When K2TiTeO6 (Fm-3m) is calculated with r2SCAN+D3(BJ), the E_form is -2.16 eV atom⁻¹. When WO3 (Im-3) is calculated with optB88-vdW (remark: doubtful: it includes the strain energy of another functional's geometry), the E_form is -2.32 eV atom⁻¹. Experimentally, WO3 (P21/c) has a formation enthalpy of -201.45 kcal/mol (298 K, yellow form). When Hf5S2Se6Te2 (P3m1) is calculated with LDA (remark: doubtful: it includes the strain energy of another functional's geometry), the E_form is -1.25 eV atom⁻¹. When LuMoN3 (Ama2) is calculated with r²SCAN, the E_form is -1.06 eV atom⁻¹.